Crystal, System, Functional, Remark, Relative energy with respect to the polar structure [meV per 5-atom cell]
"In2S2Se monolayer, α-In2Se3 structure, sulfur-indium-sulfur-indium-selenium from the bottom", "ref. polar phase with the 4-coordinated metal on the bottom, AbCaB stacking with both metals 6-coordinated and the central anion centred, polar-phase lattice constant", r²SCAN+rVV10, not checked against measurements, 89.08